First-principles data

Task: estimate the AMSET without the carriers' screening of phonons (r2SCAN's bands fitted to HSE06's, with spin-orbit coupling) result for SrGeSe$_2$ (space group P2$_1$/c) (temperature: 600, bands: hse06, carriers: electrons, doping: 19).
Answer: electron mobility at 600 K (AMSET) 9 cm² V⁻¹ s⁻¹, second-best-axis μ$_n$ at 600 K computed with AMSET 7 cm² V⁻¹ s⁻¹, fraction of electron scattering due to polar phonons in the pure crystal at 600 K 94 %, Fröhlich scattering rate for electrons in the pristine material at 600 K 265.3 per ps, electron mobility at n = 10¹⁹ cm⁻³ and 600 K (AMSET) 9 cm² V⁻¹ s⁻¹ and electrical conductivity σ calculated with AMSET for 10¹⁹ cm⁻³ electron doping at 600 K 14 S/cm

Task: estimate the AMSET without the carriers' screening of phonons (r2SCAN's bands fitted to HSE06's, with spin-orbit coupling) result for Tl$_3$NbSe$_4$ (space group I$\bar{4}$3m).
Answer: electron mobility at 600 K (AMSET) 4 cm² V⁻¹ s⁻¹, peak n-type thermoelectric power factor S²σ at 600 K from AMSET 6.3 μW/(cm K²), S (AMSET, n$_e$ = 10¹⁹ cm⁻³, T = 600 K) -443 μV K⁻¹, ZT at optimal n-type doping (T = 600 K, assumed κ$_L$) 0.27, second-best-axis μ$_n$ at 600 K computed with AMSET 4 cm² V⁻¹ s⁻¹ and Fröhlich scattering rate for electrons in the pristine material at 600 K 352.0 per ps

Task: estimate the AMSET without the carriers' screening of phonons (r2SCAN's bands fitted to HSE06's, with spin-orbit coupling) result for LiSbTeO$_6$ (space group R3) (temperature: 600, bands: hse06, carriers: electrons, doping: 19).
Answer: electron mobility at 600 K (AMSET) 15 cm² V⁻¹ s⁻¹, second-best-axis μ$_n$ at 600 K computed with AMSET 13 cm² V⁻¹ s⁻¹, fraction of electron scattering due to polar phonons in the pure crystal at 600 K 97 %, Fröhlich scattering rate for electrons in the pristine material at 600 K 214.7 per ps, electron mobility at n = 10¹⁹ cm⁻³ and 600 K (AMSET) 12 cm² V⁻¹ s⁻¹ and electrical conductivity σ calculated with AMSET for 10¹⁹ cm⁻³ electron doping at 600 K 20 S/cm

Q: What does AMSET without the carriers' screening of phonons (r2SCAN's bands fitted to HSE06's, with spin-orbit coupling) give for CuBeGaSe$_3$ (space group Cm)?
A: The electron mobility at 600 K (AMSET) is 148 cm² V⁻¹ s⁻¹, the peak n-type thermoelectric power factor S²σ at 600 K from AMSET is 12.7 μW/(cm K²), the S (AMSET, n$_e$ = 10¹⁹ cm⁻³, T = 600 K) is -246 μV K⁻¹, the ZT at optimal n-type doping (T = 600 K, assumed κ$_L$) is 0.49, the second-best-axis μ$_n$ at 600 K computed with AMSET is 144 cm² V⁻¹ s⁻¹ and the Fröhlich scattering rate for electrons in the pristine material at 600 K is 45.7 per ps.

Task: estimate the AMSET without the carriers' screening of phonons (r2SCAN's bands fitted to HSE06's, with spin-orbit coupling) result for MgAs$_2$ (space group I4$_1$22).
Answer: electron mobility at 600 K (AMSET) 180 cm² V⁻¹ s⁻¹, peak n-type thermoelectric power factor S²σ at 600 K from AMSET 7.5 μW/(cm K²), S (AMSET, n$_e$ = 10¹⁹ cm⁻³, T = 600 K) -185 μV K⁻¹, ZT at optimal n-type doping (T = 600 K, assumed κ$_L$) 0.35, second-best-axis μ$_n$ at 600 K computed with AMSET 144 cm² V⁻¹ s⁻¹ and Fröhlich scattering rate for electrons in the pristine material at 600 K 49.5 per ps

Task: estimate the AMSET without the carriers' screening of phonons (r2SCAN's bands fitted to HSE06's, with spin-orbit coupling) result for Lu$_3$Au$_3$Sb$_4$ (space group I$\bar{4}$3d).
Answer: electron mobility at 600 K (AMSET) 151 cm² V⁻¹ s⁻¹, peak n-type thermoelectric power factor S²σ at 600 K from AMSET 73.7 μW/(cm K²), S (AMSET, n$_e$ = 10¹⁹ cm⁻³, T = 600 K) -381 μV K⁻¹, ZT at optimal n-type doping (T = 600 K, assumed κ$_L$) 1.92, second-best-axis μ$_n$ at 600 K computed with AMSET 151 cm² V⁻¹ s⁻¹ and Fröhlich scattering rate for electrons in the pristine material at 600 K 35.6 per ps

Task: estimate the AMSET without the carriers' screening of phonons (r2SCAN's bands fitted to HSE06's, with spin-orbit coupling) result for Hg2GeSe4 (space group I-4).
Answer: electron mobility at 600 K (AMSET) 134 cm² V⁻¹ s⁻¹, peak n-type thermoelectric power factor S²σ at 600 K from AMSET 3.5 μW/(cm K²), S (AMSET, n$_e$ = 10¹⁹ cm⁻³, T = 600 K) -142 μV K⁻¹, ZT at optimal n-type doping (T = 600 K, assumed κ$_L$) 0.18, second-best-axis μ$_n$ at 600 K computed with AMSET 138 cm² V⁻¹ s⁻¹ and Fröhlich scattering rate for electrons in the pristine material at 600 K 93.5 per ps

Q: What does AMSET without the carriers' screening of phonons (r2SCAN's bands fitted to HSE06's, with spin-orbit coupling) give for Li$_2$InAlSe$_4$ (space group I$\bar{4}$)?
A: The electron mobility at 600 K (AMSET) is 38 cm² V⁻¹ s⁻¹, the peak n-type thermoelectric power factor S²σ at 600 K from AMSET is 2.8 μW/(cm K²), the S (AMSET, n$_e$ = 10¹⁹ cm⁻³, T = 600 K) is -228 μV K⁻¹, the ZT at optimal n-type doping (T = 600 K, assumed κ$_L$) is 0.15, the second-best-axis μ$_n$ at 600 K computed with AMSET is 40 cm² V⁻¹ s⁻¹ and the Fröhlich scattering rate for electrons in the pristine material at 600 K is 135.0 per ps.

Q: What does AMSET without the carriers' screening of phonons (r2SCAN's bands fitted to HSE06's, with spin-orbit coupling) give for Ag$_2$BeGeO$_4$ (space group I$\bar{4}$)?
A: The electron mobility at 600 K (AMSET) is 21 cm² V⁻¹ s⁻¹, the peak n-type thermoelectric power factor S²σ at 600 K from AMSET is 2.3 μW/(cm K²), the S (AMSET, n$_e$ = 10¹⁹ cm⁻³, T = 600 K) is -241 μV K⁻¹, the ZT at optimal n-type doping (T = 600 K, assumed κ$_L$) is 0.12, the second-best-axis μ$_n$ at 600 K computed with AMSET is 21 cm² V⁻¹ s⁻¹ and the Fröhlich scattering rate for electrons in the pristine material at 600 K is 228.5 per ps.

Task: estimate the AMSET without the carriers' screening of phonons (r2SCAN's bands fitted to HSE06's, with spin-orbit coupling) result for Sn$_2$P$_2$Se$_6$ (space group P2$_1$/c) (temperature: 600, bands: hse06, carriers: electrons, doping: 19).
Answer: electron mobility at 600 K (AMSET) 11 cm² V⁻¹ s⁻¹, second-best-axis μ$_n$ at 600 K computed with AMSET 5 cm² V⁻¹ s⁻¹, fraction of electron scattering due to polar phonons in the pure crystal at 600 K 98 %, Fröhlich scattering rate for electrons in the pristine material at 600 K 284.1 per ps, electron mobility at n = 10¹⁹ cm⁻³ and 600 K (AMSET) 11 cm² V⁻¹ s⁻¹ and electrical conductivity σ calculated with AMSET for 10¹⁹ cm⁻³ electron doping at 600 K 18 S/cm

Q: What does AMSET without the carriers' screening of phonons (r2SCAN's bands fitted to HSE06's, with spin-orbit coupling) give for Cu$_2$ZnGeTeS$_3$ (space group Cm)?
A: The electron mobility at 600 K (AMSET) is 170 cm² V⁻¹ s⁻¹, the peak n-type thermoelectric power factor S²σ at 600 K from AMSET is 12.7 μW/(cm K²), the S (AMSET, n$_e$ = 10¹⁹ cm⁻³, T = 600 K) is -236 μV K⁻¹, the ZT at optimal n-type doping (T = 600 K, assumed κ$_L$) is 0.50, the second-best-axis μ$_n$ at 600 K computed with AMSET is 175 cm² V⁻¹ s⁻¹ and the Fröhlich scattering rate for electrons in the pristine material at 600 K is 37.5 per ps.

Q: What does AMSET without the carriers' screening of phonons (r2SCAN's bands fitted to HSE06's, with spin-orbit coupling) give for Ag$_2$Ga$_2$TeSe$_3$ (space group C2)?
A: The electron mobility at 600 K (AMSET) is 257 cm² V⁻¹ s⁻¹, the peak n-type thermoelectric power factor S²σ at 600 K from AMSET is 5.9 μW/(cm K²), the S (AMSET, n$_e$ = 10¹⁹ cm⁻³, T = 600 K) is -143 μV K⁻¹, the ZT at optimal n-type doping (T = 600 K, assumed κ$_L$) is 0.28, the second-best-axis μ$_n$ at 600 K computed with AMSET is 254 cm² V⁻¹ s⁻¹ and the Fröhlich scattering rate for electrons in the pristine material at 600 K is 46.9 per ps.

Q: What does AMSET without the carriers' screening of phonons (r2SCAN's bands fitted to HSE06's, with spin-orbit coupling) give for SrPdTeO$_6$ (space group P312)?
A: The electron mobility at 600 K (AMSET) is 1 cm² V⁻¹ s⁻¹, the peak n-type thermoelectric power factor S²σ at 600 K from AMSET is 2.5 μW/(cm K²), the S (AMSET, n$_e$ = 10¹⁹ cm⁻³, T = 600 K) is -548 μV K⁻¹, the ZT at optimal n-type doping (T = 600 K, assumed κ$_L$) is 0.14, the second-best-axis μ$_n$ at 600 K computed with AMSET is 1 cm² V⁻¹ s⁻¹ and the Fröhlich scattering rate for electrons in the pristine material at 600 K is 675.2 per ps.

Task: estimate the AMSET without the carriers' screening of phonons (r2SCAN's bands fitted to HSE06's, with spin-orbit coupling) result for CuAl$_3$As$_2$Se$_2$ (space group P$\bar{4}$m2).
Answer: electron mobility at 600 K (AMSET) 64 cm² V⁻¹ s⁻¹, peak n-type thermoelectric power factor S²σ at 600 K from AMSET 24.8 μW/(cm K²), S (AMSET, n$_e$ = 10¹⁹ cm⁻³, T = 600 K) -383 μV K⁻¹, ZT at optimal n-type doping (T = 600 K, assumed κ$_L$) 0.88, second-best-axis μ$_n$ at 600 K computed with AMSET 84 cm² V⁻¹ s⁻¹ and Fröhlich scattering rate for electrons in the pristine material at 600 K 59.5 per ps

Task: estimate the AMSET without the carriers' screening of phonons (r2SCAN's bands fitted to HSE06's, with spin-orbit coupling) result for sulvanite-type Cu$_3$VSe$_4$.
Answer: electron mobility at 600 K (AMSET) 10 cm² V⁻¹ s⁻¹, peak n-type thermoelectric power factor S²σ at 600 K from AMSET 20.4 μW/(cm K²), S (AMSET, n$_e$ = 10¹⁹ cm⁻³, T = 600 K) -580 μV K⁻¹, ZT at optimal n-type doping (T = 600 K, assumed κ$_L$) 0.83, second-best-axis μ$_n$ at 600 K computed with AMSET 10 cm² V⁻¹ s⁻¹ and Fröhlich scattering rate for electrons in the pristine material at 600 K 47.7 per ps

Q: What does AMSET without the carriers' screening of phonons (r2SCAN's bands fitted to HSE06's, with spin-orbit coupling) give for LiAlSi (space group F-43m)?
A: The electron mobility at 600 K (AMSET) is 240 cm² V⁻¹ s⁻¹, the peak n-type thermoelectric power factor S²σ at 600 K from AMSET is 41.4 μW/(cm K²), the S (AMSET, n$_e$ = 10¹⁹ cm⁻³, T = 600 K) is -317 μV K⁻¹, the ZT at optimal n-type doping (T = 600 K, assumed κ$_L$) is 1.30, the second-best-axis μ$_n$ at 600 K computed with AMSET is 240 cm² V⁻¹ s⁻¹ and the Fröhlich scattering rate for electrons in the pristine material at 600 K is 20.7 per ps.

Q: What does AMSET without the carriers' screening of phonons (r2SCAN's bands fitted to HSE06's, with spin-orbit coupling) give for Mg2SeS (space group P-4m2)?
A: The electron mobility at 600 K (AMSET) is 43 cm² V⁻¹ s⁻¹, the peak n-type thermoelectric power factor S²σ at 600 K from AMSET is 2.8 μW/(cm K²), the S (AMSET, n$_e$ = 10¹⁹ cm⁻³, T = 600 K) is -214 μV K⁻¹, the ZT at optimal n-type doping (T = 600 K, assumed κ$_L$) is 0.14, the second-best-axis μ$_n$ at 600 K computed with AMSET is 42 cm² V⁻¹ s⁻¹ and the Fröhlich scattering rate for electrons in the pristine material at 600 K is 140.8 per ps.

Q: What does AMSET without the carriers' screening of phonons (r2SCAN's bands fitted to HSE06's, with spin-orbit coupling) give for CuGaSeS (space group Cc) (temperature: 600, bands: hse06, carriers: electrons, doping: 19)?
A: The electron mobility at 600 K (AMSET) is 221 cm² V⁻¹ s⁻¹, the second-best-axis μ$_n$ at 600 K computed with AMSET is 222 cm² V⁻¹ s⁻¹, the fraction of electron scattering due to polar phonons in the pure crystal at 600 K is 94 %, the Fröhlich scattering rate for electrons in the pristine material at 600 K is 41.3 per ps, the electron mobility at n = 10¹⁹ cm⁻³ and 600 K (AMSET) is 146 cm² V⁻¹ s⁻¹ and the electrical conductivity σ calculated with AMSET for 10¹⁹ cm⁻³ electron doping at 600 K is 235 S/cm.